Relaxed structures from a DFT study of interstitial H at the 1/2⟨110⟩ 60° dislocation in Pt (Fm-3m)

They can include metastable forms and reference structures, such as a clean host or a free molecule. Learned potentials proposed many of the starting structures, and made any amorphous part.

The defect in the dipole's cell (HPt630), relaxed in PBEsol with the first 426 atoms held:
631
Lattice="42.2779 0 -0.6929 1.1936 27.1104 0.6847 0 0 8.3149" pbc="T T T"
Pt 19.886 1.14 -0.294
Pt 40.86 10.074 -0.264
Pt 42.398 12.442 -0.335
Pt 14.929 1.365 -0.198
Pt 28.166 5.28 -0.194
Pt 23.306 5.441 -0.23
Pt 25.012 7.633 -0.173
Pt 39.349 7.726 -0.17
Pt 36.134 9.88 -0.16
Pt 41.211 3.319 -0.053
Pt 33.006 5.25 -0.098
Pt 37.839 5.403 -0.083
Pt 29.799 7.508 -0.136
Pt 34.577 7.553 -0.115
Pt 31.403 9.778 -0.118
Pt 26.667 9.852 -0.117
Pt 39.685 1.034 0.012
Pt 23.578 12.271 -0.046
Pt 20.491 14.74 0.061
Pt 6.497 8.136 0.16
Pt 19.104 19.406 0.208
Pt 20.867 21.591 0.25
Pt 3.283 10.302 0.276
Pt 1.832 7.935 0.397
Pt 19.376 26.111 0.375
Pt 3.902 3.552 0.641
Pt 0.425 5.613 0.55
Pt 2.385 1.282 0.67
Pt 5.384 5.79 0.67
Pt 7.409 1.505 0.841
Pt 42.799 23.824 0.782
Pt 17.409 1.259 1.143
Pt 24.053 3.176 1.091
Pt 40.049 12.33 1.115
Pt 41.607 14.702 1.062
Pt 12.444 1.446 1.191
Pt 19.124 3.394 1.151
Pt 9.064 3.68 1.159
Pt 30.59 5.237 1.244
Pt 25.738 5.352 1.16
Pt 20.866 5.542 1.173
Pt 15.929 5.752 1.247
Pt 27.405 7.556 1.227
Pt 22.625 7.728 1.214
Pt 41.734 7.829 1.162
Pt 38.498 9.97 1.181
Pt 14.135 3.605 1.255
Pt 35.419 5.313 1.308
Pt 40.266 5.507 1.277
Pt 10.762 5.854 1.346
Pt 32.19 7.507 1.269
Pt 36.963 7.631 1.253
Pt 17.899 7.949 1.26
Pt 13.284 8.148 1.343
Pt 29.034 9.793 1.27
Pt 33.769 9.811 1.255
Pt 24.306 9.941 1.27
Pt 19.616 10.17 1.302
Pt 42.171 1.156 1.377
Pt 38.747 3.204 1.353
Pt 8.763 8.133 1.436
Pt 14.958 10.408 1.369
Pt 21.236 12.392 1.36
Pt 16.558 12.638 1.411
Pt 22.828 14.614 1.423
Pt 2.049 26.11 1.411
Pt 7.009 26.345 1.436
Pt 10.299 10.499 1.458
Pt 11.866 12.784 1.473
Pt 18.149 14.861 1.467
Pt 13.451 15.044 1.499
Pt 8.742 15.061 1.545
Pt 19.773 17.083 1.526
Pt 15.062 17.283 1.539
Pt 10.327 17.362 1.539
Pt 7.154 19.589 1.536
Pt 3.893 21.74 1.505
Pt 8.726 21.892 1.52
Pt 5.439 24.047 1.453
Pt 5.625 10.413 1.583
Pt 7.17 12.741 1.56
Pt 4.032 14.919 1.631
Pt 5.595 17.263 1.58
Pt 2.381 19.417 1.591
Pt 16.719 19.502 1.596
Pt 11.931 19.631 1.558
Pt 13.566 21.857 1.617
Pt 10.327 24.161 1.561
Pt 4.186 8.041 1.68
Pt 0.937 10.184 1.742
Pt 2.468 12.557 1.679
Pt 0.869 17.07 1.684
Pt 18.426 21.693 1.653
Pt 20.14 23.853 1.695
Pt 15.229 24.049 1.711
Pt 21.849 25.993 1.715
Pt 11.971 26.372 1.709
Pt 16.908 26.219 1.792
Pt 2.878 5.714 1.933
Pt 1.406 3.435 2.005
Pt 4.893 1.414 2.082
Pt 6.46 3.672 2.175
Pt 42.398 12.442 2.437
Pt 19.886 1.14 2.478
Pt 9.943 1.492 2.474
Pt 21.594 3.28 2.498
Pt 23.306 5.441 2.541
Pt 40.859 10.074 2.507
Pt 14.929 1.365 2.573
Pt 16.637 3.508 2.587
Pt 28.166 5.28 2.577
Pt 18.411 5.65 2.59
Pt 8.079 5.824 2.644
Pt 29.799 7.508 2.636
Pt 25.012 7.633 2.599
Pt 39.349 7.726 2.602
Pt 20.252 7.835 2.617
Pt 36.134 9.88 2.612
Pt 41.211 3.319 2.719
Pt 11.615 3.668 2.662
Pt 33.006 5.25 2.674
Pt 37.839 5.403 2.688
Pt 13.394 5.828 2.683
Pt 34.577 7.553 2.657
Pt 15.576 8.061 2.684
Pt 31.403 9.778 2.654
Pt 26.667 9.852 2.654
Pt 21.955 10.049 2.667
Pt 17.285 10.295 2.717
Pt 23.578 12.271 2.726
Pt 39.685 1.034 2.783
Pt 11.017 8.177 2.773
Pt 12.629 10.482 2.798
Pt 18.898 12.518 2.77
Pt 14.214 12.732 2.826
Pt 20.491 14.74 2.833
Pt 2.986 23.939 2.84
Pt 4.534 26.236 2.789
Pt 6.497 8.136 2.932
Pt 7.97 10.47 2.898
Pt 9.519 12.784 2.899
Pt 15.803 14.967 2.87
Pt 11.096 15.078 2.904
Pt 17.423 17.193 2.923
Pt 7.96 17.331 2.938
Pt 12.695 17.344 2.923
Pt 4.767 19.512 2.939
Pt 9.541 19.634 2.925
Pt 1.466 21.637 2.916
Pt 6.312 21.83 2.886
Pt 11.142 21.902 2.95
Pt 7.883 24.131 2.87
Pt 9.486 26.403 2.935
Pt 3.283 10.302 3.048
Pt 4.817 12.664 3.001
Pt 6.387 15.004 2.968
Pt 3.231 17.173 3.01
Pt 19.104 19.406 2.98
Pt 14.325 19.58 2.967
Pt 20.867 21.591 3.021
Pt 15.994 21.783 3.035
Pt 12.779 24.121 3.044
Pt 1.679 14.814 3.077
Pt 17.681 23.958 3.103
Pt 19.376 26.111 3.147
Pt 1.832 7.935 3.169
Pt 14.443 26.308 3.173
Pt 0.425 5.613 3.322
Pt 2.385 1.282 3.441
Pt 3.902 3.552 3.412
Pt 5.385 5.79 3.442
Pt 7.409 1.505 3.613
Pt 42.799 23.824 3.553
Pt 41.607 14.702 3.833
Pt 17.409 1.259 3.915
Pt 24.053 3.176 3.863
Pt 19.124 3.394 3.923
Pt 9.064 3.68 3.931
Pt 25.738 5.352 3.931
Pt 20.866 5.543 3.944
Pt 41.734 7.829 3.933
Pt 40.049 12.33 3.886
Pt 12.444 1.446 3.963
Pt 14.135 3.605 4.027
Pt 30.59 5.237 4.016
Pt 40.266 5.507 4.048
Pt 15.929 5.752 4.018
Pt 32.19 7.507 4.04
Pt 27.405 7.556 3.998
Pt 36.963 7.631 4.025
Pt 22.625 7.728 3.986
Pt 17.9 7.949 4.032
Pt 29.034 9.793 4.042
Pt 33.769 9.811 4.026
Pt 24.306 9.941 4.042
Pt 38.498 9.97 3.953
Pt 42.171 1.156 4.149
Pt 38.747 3.204 4.125
Pt 35.419 5.313 4.079
Pt 10.763 5.854 4.118
Pt 13.284 8.148 4.114
Pt 19.616 10.17 4.074
Pt 14.958 10.408 4.14
Pt 21.236 12.392 4.132
Pt 8.763 8.133 4.208
Pt 10.299 10.499 4.23
Pt 16.558 12.638 4.183
Pt 11.866 12.784 4.245
Pt 22.828 14.614 4.195
Pt 18.149 14.861 4.239
Pt 5.439 24.047 4.225
Pt 2.049 26.11 4.182
Pt 7.009 26.345 4.208
Pt 7.17 12.741 4.331
Pt 13.451 15.044 4.271
Pt 8.742 15.061 4.316
Pt 19.773 17.083 4.298
Pt 15.062 17.283 4.311
Pt 10.327 17.362 4.311
Pt 7.153 19.589 4.308
Pt 11.931 19.631 4.33
Pt 3.893 21.74 4.277
Pt 8.726 21.892 4.292
Pt 10.327 24.161 4.332
Pt 5.625 10.413 4.355
Pt 2.468 12.557 4.45
Pt 4.032 14.919 4.403
Pt 5.595 17.263 4.352
Pt 2.381 19.417 4.362
Pt 16.719 19.502 4.367
Pt 18.426 21.693 4.425
Pt 13.566 21.857 4.389
Pt 4.186 8.041 4.452
Pt 0.937 10.184 4.514
Pt 0.869 17.07 4.456
Pt 20.14 23.853 4.467
Pt 15.229 24.049 4.482
Pt 21.849 25.992 4.487
Pt 11.971 26.372 4.48
Pt 16.908 26.219 4.564
Pt 2.878 5.714 4.705
Pt 1.406 3.435 4.777
Pt 4.894 1.414 4.854
Pt 6.46 3.672 4.947
Pt 19.886 1.14 5.25
Pt 9.943 1.492 5.246
Pt 42.398 12.442 5.208
Pt 14.929 1.365 5.345
Pt 21.594 3.28 5.27
Pt 28.166 5.28 5.349
Pt 23.306 5.441 5.313
Pt 40.859 10.074 5.279
Pt 16.638 3.508 5.359
Pt 11.615 3.668 5.433
Pt 33.006 5.25 5.445
Pt 18.412 5.65 5.362
Pt 8.079 5.824 5.416
Pt 29.799 7.508 5.408
Pt 25.012 7.633 5.37
Pt 34.577 7.553 5.428
Pt 39.349 7.726 5.373
Pt 20.252 7.835 5.389
Pt 31.403 9.778 5.425
Pt 26.667 9.852 5.426
Pt 36.134 9.88 5.384
Pt 21.955 10.049 5.439
Pt 41.211 3.319 5.491
Pt 37.839 5.403 5.46
Pt 13.394 5.828 5.455
Pt 15.576 8.061 5.456
Pt 11.017 8.177 5.545
Pt 17.285 10.295 5.489
Pt 23.578 12.271 5.498
Pt 18.898 12.518 5.542
Pt 39.685 1.034 5.555
Pt 12.629 10.482 5.569
Pt 14.214 12.732 5.597
Pt 20.491 14.74 5.604
Pt 15.803 14.967 5.641
Pt 2.986 23.939 5.612
Pt 7.883 24.131 5.642
Pt 4.534 26.236 5.56
Pt 6.497 8.136 5.703
Pt 7.97 10.47 5.67
Pt 9.519 12.784 5.67
Pt 6.387 15.004 5.739
Pt 11.096 15.078 5.675
Pt 17.423 17.193 5.695
Pt 7.96 17.331 5.71
Pt 12.695 17.344 5.695
Pt 4.767 19.512 5.711
Pt 9.541 19.634 5.697
Pt 14.325 19.58 5.739
Pt 1.465 21.637 5.688
Pt 6.312 21.83 5.658
Pt 11.142 21.902 5.722
Pt 9.486 26.403 5.706
Pt 3.283 10.302 5.819
Pt 4.817 12.664 5.772
Pt 1.679 14.814 5.848
Pt 3.231 17.173 5.782
Pt 19.104 19.406 5.751
Pt 20.867 21.591 5.793
Pt 15.994 21.783 5.807
Pt 12.779 24.121 5.815
Pt 1.832 7.935 5.94
Pt 17.68 23.958 5.875
Pt 19.376 26.111 5.919
Pt 14.443 26.308 5.944
Pt 0.425 5.613 6.093
Pt 2.385 1.282 6.213
Pt 3.902 3.552 6.184
Pt 5.385 5.79 6.213
Pt 42.799 23.824 6.325
Pt 7.409 1.505 6.384
Pt 24.053 3.176 6.634
Pt 41.607 14.702 6.605
Pt 17.409 1.259 6.687
Pt 12.444 1.446 6.735
Pt 19.124 3.394 6.695
Pt 9.064 3.68 6.702
Pt 25.738 5.352 6.703
Pt 20.866 5.543 6.716
Pt 41.734 7.829 6.705
Pt 38.498 9.97 6.725
Pt 40.049 12.33 6.658
Pt 14.135 3.605 6.798
Pt 30.59 5.237 6.788
Pt 40.266 5.507 6.82
Pt 15.929 5.752 6.79
Pt 32.19 7.507 6.812
Pt 27.405 7.556 6.77
Pt 36.963 7.631 6.797
Pt 22.625 7.728 6.758
Pt 17.9 7.949 6.803
Pt 29.034 9.793 6.814
Pt 33.769 9.811 6.798
Pt 24.306 9.941 6.814
Pt 19.616 10.17 6.846
Pt 42.171 1.156 6.921
Pt 38.747 3.204 6.897
Pt 35.419 5.313 6.851
Pt 10.762 5.854 6.889
Pt 13.284 8.148 6.886
Pt 14.958 10.408 6.912
Pt 21.236 12.392 6.904
Pt 8.763 8.133 6.98
Pt 10.299 10.499 7.002
Pt 16.558 12.638 6.954
Pt 11.866 12.784 7.017
Pt 22.828 14.614 6.966
Pt 18.149 14.861 7.011
Pt 13.451 15.044 7.042
Pt 3.893 21.74 7.048
Pt 5.439 24.047 6.996
Pt 2.049 26.11 6.954
Pt 7.009 26.345 6.979
Pt 5.625 10.413 7.126
Pt 7.17 12.741 7.103
Pt 8.742 15.061 7.088
Pt 19.773 17.083 7.07
Pt 5.595 17.263 7.123
Pt 15.062 17.283 7.083
Pt 10.327 17.362 7.083
Pt 2.381 19.417 7.134
Pt 16.719 19.502 7.139
Pt 7.153 19.589 7.08
Pt 11.931 19.631 7.101
Pt 8.726 21.892 7.063
Pt 10.327 24.161 7.104
Pt 4.186 8.041 7.224
Pt 2.468 12.557 7.222
Pt 4.032 14.919 7.174
Pt 0.869 17.07 7.227
Pt 18.426 21.693 7.196
Pt 13.566 21.857 7.16
Pt 20.14 23.853 7.239
Pt 0.937 10.184 7.286
Pt 15.229 24.049 7.254
Pt 21.849 25.992 7.259
Pt 16.908 26.219 7.336
Pt 11.971 26.372 7.252
Pt 1.406 3.435 7.549
Pt 2.878 5.714 7.477
Pt 4.893 1.414 7.625
Pt 6.46 3.672 7.718
Pt 9.943 1.492 8.018
Pt 21.594 3.28 8.042
Pt 16.637 3.508 8.131
Pt 18.411 5.65 8.134
Pt 11.615 3.668 8.205
Pt 8.079 5.824 8.187
Pt 13.393 5.828 8.227
Pt 20.252 7.835 8.16
Pt 15.576 8.061 8.227
Pt 21.955 10.049 8.211
Pt 11.017 8.177 8.317
Pt 17.285 10.295 8.261
Pt 12.629 10.482 8.341
Pt 18.898 12.518 8.314
Pt 4.533 26.236 8.332
Pt 7.97 10.47 8.442
Pt 14.214 12.732 8.369
Pt 9.519 12.784 8.442
Pt 15.803 14.967 8.413
Pt 11.096 15.078 8.447
Pt 6.312 21.83 8.429
Pt 2.986 23.939 8.384
Pt 7.883 24.131 8.414
Pt 4.817 12.664 8.544
Pt 6.387 15.004 8.511
Pt 17.423 17.193 8.467
Pt 7.96 17.331 8.482
Pt 12.695 17.344 8.467
Pt 4.767 19.512 8.483
Pt 9.541 19.634 8.468
Pt 14.325 19.58 8.511
Pt 1.465 21.637 8.46
Pt 11.142 21.902 8.493
Pt 9.485 26.403 8.478
Pt 1.679 14.814 8.62
Pt 3.231 17.173 8.554
Pt 15.994 21.783 8.578
Pt 17.68 23.958 8.647
Pt 12.779 24.121 8.587
Pt 14.443 26.308 8.716
Pt 24.825 0.922 -0.371
Pt 29.766 0.762 -0.278
Pt 26.506 3.091 -0.287
Pt 39.261 14.586 -0.259
Pt 37.697 12.224 -0.21
Pt 31.408 2.976 -0.135
Pt 28.277 12.092 -0.076
Pt 32.987 12.077 -0.122
Pt 29.862 14.35 -0.05
Pt 34.56 14.398 -0.136
Pt 34.721 0.794 -0.013
Pt 36.291 3.096 -0.031
Pt 25.169 14.498 0.011
Pt 31.436 16.631 -0.035
Pt 32.981 18.998 -0.013
Pt 26.773 16.729 0.053
Pt 22.113 16.961 0.119
Pt 28.456 18.989 0.079
Pt 23.829 19.179 0.16
Pt 25.768 21.383 0.173
Pt 27.579 23.543 0.166
Pt 29.282 25.705 0.228
Pt 32.659 23.443 0.267
Pt 22.608 23.741 0.27
Pt 24.322 25.882 0.279
Pt 34.325 25.626 0.591
Pt 36.407 21.349 0.76
Pt 37.85 23.601 0.778
Pt 39.352 25.869 0.75
Pt 41.312 21.532 0.871
Pt 27.292 0.835 1.021
Pt 22.357 1.025 1.046
Pt 39.906 19.208 1.024
Pt 38.448 16.84 1.144
Pt 28.958 3.016 1.155
Pt 35.342 12.137 1.226
Pt 36.912 14.477 1.192
Pt 32.248 0.73 1.265
Pt 33.848 3.01 1.324
Pt 30.631 12.058 1.291
Pt 25.924 12.168 1.324
Pt 32.211 14.351 1.296
Pt 33.764 16.667 1.296
Pt 35.252 19.001 1.259
Pt 37.201 0.913 1.405
Pt 27.513 14.403 1.368
Pt 29.101 16.649 1.397
Pt 30.727 18.936 1.42
Pt 24.446 16.838 1.475
Pt 26.157 19.072 1.508
Pt 28.249 21.307 1.51
H 31.982 21.298 1.488
Pt 30.086 23.488 1.53
Pt 21.475 19.295 1.576
Pt 33.765 21.319 1.596
Pt 23.309 21.481 1.602
Pt 25.086 23.633 1.606
Pt 26.8 25.781 1.62
Pt 31.794 25.632 1.727
Pt 35.31 23.484 2.03
Pt 36.851 25.739 2.113
Pt 41.843 25.989 2.123
Pt 40.331 23.713 2.187
Pt 42.277 19.315 2.338
Pt 38.865 21.431 2.262
Pt 24.824 0.922 2.4
Pt 40.794 16.959 2.449
Pt 29.767 0.762 2.492
Pt 26.506 3.09 2.484
Pt 39.261 14.586 2.513
Pt 37.555 19.101 2.514
Pt 31.408 2.976 2.637
Pt 32.987 12.078 2.649
Pt 37.697 12.223 2.561
Pt 34.56 14.399 2.634
Pt 36.108 16.728 2.611
Pt 36.291 3.096 2.741
Pt 28.276 12.092 2.695
Pt 29.862 14.349 2.722
Pt 31.435 16.629 2.737
Pt 34.721 0.796 2.76
Pt 25.169 14.497 2.783
Pt 26.773 16.729 2.825
Pt 32.982 19.001 2.755
Pt 22.113 16.961 2.89
Pt 28.456 18.989 2.852
Pt 23.829 19.179 2.932
Pt 30.796 21.277 2.883
Pt 25.768 21.383 2.947
Pt 27.578 23.542 2.941
Pt 32.662 23.439 3.046
Pt 22.607 23.741 3.041
Pt 29.285 25.702 3.002
Pt 24.321 25.882 3.05
Pt 34.325 25.629 3.361
Pt 36.353 21.35 3.535
Pt 39.349 25.865 3.524
Pt 41.308 21.532 3.642
Pt 37.835 23.593 3.555
Pt 27.29 0.837 3.792
Pt 22.356 1.025 3.818
Pt 39.905 19.208 3.796
Pt 28.958 3.016 3.927
Pt 38.448 16.841 3.916
Pt 32.247 0.73 4.037
Pt 35.342 12.138 3.998
Pt 36.912 14.478 3.963
Pt 35.24 19.005 4.038
Pt 33.848 3.009 4.096
Pt 30.631 12.058 4.062
Pt 25.925 12.168 4.096
Pt 32.211 14.349 4.068
Pt 27.514 14.404 4.14
Pt 33.764 16.667 4.068
Pt 37.196 0.908 4.177
Pt 29.102 16.651 4.168
Pt 24.445 16.838 4.247
Pt 30.73 18.942 4.195
Pt 26.157 19.073 4.28
Pt 21.476 19.295 4.347
Pt 28.271 21.309 4.292
Pt 30.089 23.484 4.312
Pt 33.656 21.311 4.353
Pt 23.309 21.481 4.373
Pt 25.084 23.634 4.378
Pt 26.797 25.782 4.39
Pt 31.789 25.636 4.498
Pt 35.269 23.463 4.805
Pt 36.833 25.726 4.885
Pt 41.839 25.988 4.895
Pt 38.856 21.43 5.031
Pt 40.325 23.711 4.958
Pt 42.278 19.315 5.109
Pt 24.824 0.922 5.172
Pt 40.794 16.958 5.22
Pt 29.765 0.762 5.264
Pt 26.505 3.091 5.255
Pt 37.697 12.223 5.333
Pt 39.261 14.586 5.284
Pt 37.552 19.102 5.284
Pt 31.408 2.976 5.409
Pt 32.987 12.077 5.421
Pt 34.56 14.399 5.406
Pt 36.108 16.729 5.381
Pt 34.719 0.793 5.531
Pt 36.291 3.095 5.512
Pt 28.276 12.092 5.467
Pt 29.862 14.35 5.493
Pt 31.435 16.629 5.508
Pt 32.978 19.002 5.532
Pt 25.169 14.497 5.554
Pt 26.773 16.728 5.597
Pt 28.455 18.987 5.623
Pt 30.92 21.28 5.619
Pt 22.113 16.961 5.662
Pt 23.829 19.18 5.703
Pt 25.768 21.383 5.717
Pt 27.574 23.544 5.711
Pt 32.652 23.44 5.816
Pt 22.607 23.74 5.813
Pt 29.279 25.705 5.772
Pt 24.32 25.881 5.822
Pt 34.315 25.624 6.134
Pt 36.357 21.35 6.307
Pt 37.83 23.591 6.326
Pt 39.343 25.864 6.294
Pt 41.311 21.532 6.411
Pt 27.29 0.838 6.564
Pt 22.356 1.025 6.59
Pt 39.907 19.206 6.565
Pt 28.958 3.016 6.699
Pt 36.912 14.478 6.735
Pt 38.449 16.84 6.687
Pt 32.247 0.729 6.809
Pt 30.631 12.059 6.834
Pt 35.342 12.138 6.769
Pt 32.211 14.349 6.84
Pt 33.765 16.665 6.838
Pt 35.241 19.007 6.809
Pt 37.196 0.908 6.947
Pt 33.848 3.009 6.867
Pt 25.925 12.168 6.868
Pt 27.514 14.404 6.912
Pt 29.102 16.652 6.94
Pt 24.445 16.838 7.019
Pt 30.728 18.945 6.959
Pt 28.272 21.309 7.049
Pt 26.157 19.073 7.051
Pt 21.476 19.295 7.119
Pt 33.645 21.308 7.113
Pt 23.31 21.481 7.146
Pt 30.087 23.485 7.068
Pt 25.085 23.634 7.15
Pt 26.797 25.782 7.163
Pt 31.785 25.637 7.271
Pt 35.269 23.456 7.578
Pt 40.331 23.714 7.728
Pt 36.834 25.725 7.655
Pt 41.841 25.99 7.666
Pt 38.876 21.43 7.798
Pt 42.278 19.315 7.881
Pt 40.794 16.958 7.993
Pt 37.558 19.099 8.05
Pt 36.108 16.728 8.153
Pt 30.822 21.275 8.361
